{"formula": "K1 Sb2", "sg": "C2/m", "xc": "DFT-r2SCAN", "density [g/cm^3]": 4.189, "average nearest-neighbour interatomic distance [Å]": 3.100, "lattice parameter a [Å]": 9.595, "b-axis lattice constant [Å]": 4.160, "cell parameter along the c axis [Å]": 5.673, "conventional unit-cell parameter β [deg]": 98.31}
{"formula": "wolfram (W)", "sg": "Im-3m", "xc": "DFT-PBE", "density [g/cm^3]": 18.96, "average nearest-neighbour interatomic distance [Å]": 2.755, "lattice parameter a [Å]": 3.182, "⟨dNN⟩ (W site, 8-fold coordination) [Å]": 2.755, "expt.": "density 19.3 g/cm³ (bulk), a = 3.16 Å (bcc, 298 K)"}
{"formula": "Al1 B1 N3 Y1", "sg": "P3m1", "xc": "DFT-r2SCAN", "density [g/cm^3]": 4.149, "average nearest-neighbour interatomic distance [Å]": 1.787, "lattice parameter a [Å]": 3.147, "cell parameter along the c axis [Å]": 7.873, "⟨dNN⟩ (Y site, 4-fold coordination) [Å]": 2.161}
{"formula": "C6 Ge1 Si5", "sg": "Cm", "xc": "DFT-PBEsol", "density [g/cm^3]": 3.722, "average nearest-neighbour interatomic distance [Å]": 1.889, "lattice parameter a [Å]": 16.14, "b-axis lattice constant [Å]": 3.107, "cell parameter along the c axis [Å]": 5.380, "conventional unit-cell parameter β [deg]": 109.4}